{"formula": "rhombohedral Br6Cs4Mg", "sg": "R-3c", "xc": "r²SCAN", "ΔHf [eV atom⁻¹]": -1.96}